Computed values

O9Pb3Ti2Zr (space group Pmm2, #25), Y at the Ti position by a hydrogen-like model (on r²SCAN's band mass) (remark: a hydrogen-like estimate) → acceptor level above the VBM 0.00 eV, depth ΔE of the deepest defect level from the closer of Ec and Ev 0.00 eV